{"compound": "CaTiGa", "space_group": "P4/nmm", "system": "at the lattice parameters of CaScGa", "method": "r²SCAN", "electron-phonon resistivity at 300 K [micro-ohm cm]": 43.8}
{"compound": "Mg₂Zn₃Al", "space_group": "R-3m", "method": "PBEsol", "electron-phonon resistivity at 300 K [micro-ohm cm]": 10.3}
{"compound": "Y₃ScC₂Te₂", "space_group": "P3m1", "method": "PBEsol", "electron-phonon resistivity at 300 K [micro-ohm cm]": 64.9}
{"compound": "Mo", "space_group": "Im-3m", "system": "+1.6% biaxial strain in the (111) plane", "method": "r²SCAN", "electron-phonon resistivity at 300 K [micro-ohm cm]": 5.8, "expt.": "unstrained Mo (Im-3m): resistivity = 5 μΩ cm (bulk)"}
{"compound": "AgCu₃Al₂", "space_group": "P3m1", "method": "r²SCAN", "electron-phonon resistivity at 300 K [micro-ohm cm]": 6.5}
{"compound": "Pt₅In", "space_group": "P-62m", "method": "r²SCAN", "electron-phonon resistivity at 300 K [micro-ohm cm]": 25.7}
{"compound": "Ta₄CN₃", "space_group": "Cmm2", "method": "r²SCAN", "electron-phonon resistivity at 300 K [micro-ohm cm]": 25.2}
{"compound": "ZrTiZnIn", "space_group": "P4mm", "method": "r²SCAN", "electron-phonon resistivity at 300 K [micro-ohm cm]": 51.4}
{"compound": "Ta₂W₇", "space_group": "P-3m1", "method": "r²SCAN", "electron-phonon resistivity at 300 K [micro-ohm cm]": 5.2}
{"compound": "C40 TaSi₂", "method": "PBEsol", "electron-phonon resistivity at 300 K [micro-ohm cm]": 31.9, "expt.": "resistivity = 46 μΩ cm"}
{"compound": "ZrMo₂Si₆", "space_group": "C222", "method": "PBEsol", "remark": "doubtful", "electron-phonon resistivity at 300 K [micro-ohm cm]": 72.7}
{"compound": "TaVCSi", "space_group": "P-3m1", "method": "r²SCAN", "electron-phonon resistivity at 300 K [micro-ohm cm]": 22.5}
{"compound": "SrAuZn₂Ge", "space_group": "I4mm", "method": "PBEsol", "electron-phonon resistivity at 300 K [micro-ohm cm]": 13.1}
{"compound": "CaLaPtCu", "space_group": "P3m1", "method": "r²SCAN", "electron-phonon resistivity at 300 K [micro-ohm cm]": 40.5}
{"compound": "Ni6Cu2C", "space_group": "Fm-3m", "system": "on the lattice of Ni6Zn2C", "method": "PBEsol", "electron-phonon resistivity at 300 K [micro-ohm cm]": 7.8}
{"compound": "Ta₃Mo", "space_group": "Cmcm", "system": "at the lattice parameters of V₃Mo", "method": "PBEsol", "electron-phonon resistivity at 300 K [micro-ohm cm]": 5.7}
{"compound": "WCu₄Al", "space_group": "Cmmm", "method": "PBEsol", "electron-phonon resistivity at 300 K [micro-ohm cm]": 26.1}
{"compound": "MgHfAgZn", "space_group": "F-43m", "method": "PBEsol", "electron-phonon resistivity at 300 K [micro-ohm cm]": 14.5}
{"compound": "Ga₂Zn", "space_group": "C2/m", "method": "PBEsol", "electron-phonon resistivity at 300 K [micro-ohm cm]": 8.3}
{"compound": "Ni₂AuSn", "space_group": "Cmcm", "method": "PBEsol", "electron-phonon resistivity at 300 K [micro-ohm cm]": 13.5}
{"compound": "WMo2", "space_group": "Cmcm", "method": "PBEsol", "electron-phonon resistivity at 300 K [micro-ohm cm]": 5.7}
{"compound": "Mo₂AsP", "space_group": "Pmc2₁", "method": "r²SCAN", "electron-phonon resistivity at 300 K [micro-ohm cm]": 54.0}
{"compound": "Ru7Ir", "space_group": "Cmm2", "method": "r²SCAN", "electron-phonon resistivity at 300 K [micro-ohm cm]": 7.6}
{"compound": "Nb₃Ir₂NiZnAl₂", "space_group": "Amm2", "method": "PBEsol", "electron-phonon resistivity at 300 K [micro-ohm cm]": 94.3}
{"compound": "TaWGeSi₃", "space_group": "P4mm", "method": "PBEsol", "electron-phonon resistivity at 300 K [micro-ohm cm]": 14.8}
{"compound": "Ta₃ZrVN₅", "space_group": "P3m1", "system": "at the lattice parameters of Ta₃NbVN₅", "method": "r²SCAN", "electron-phonon resistivity at 300 K [micro-ohm cm]": 27.2}
{"compound": "BaSrPt2Ga2", "space_group": "P-3m1", "method": "r²SCAN", "electron-phonon resistivity at 300 K [micro-ohm cm]": 32.8}
{"compound": "Zr₅C₂N₃", "space_group": "P-6m2", "method": "r²SCAN", "electron-phonon resistivity at 300 K [micro-ohm cm]": 61.2}
{"compound": "Ca₂Pt₃Zn", "space_group": "R-3m", "method": "PBEsol", "electron-phonon resistivity at 300 K [micro-ohm cm]": 13.8}
{"compound": "Ca₂PdRh", "space_group": "Fm-3m", "system": "at the lattice parameters of Ca₂PdAu", "method": "PBEsol", "electron-phonon resistivity at 300 K [micro-ohm cm]": 6.2}
{"compound": "NbTiRuC", "space_group": "P-6m2", "method": "PBEsol", "electron-phonon resistivity at 300 K [micro-ohm cm]": 53.7}
{"compound": "BaPd₂Si", "space_group": "R-3m", "system": "at the lattice parameters of BaPd₂Ga", "method": "PBEsol", "electron-phonon resistivity at 300 K [micro-ohm cm]": 18.9}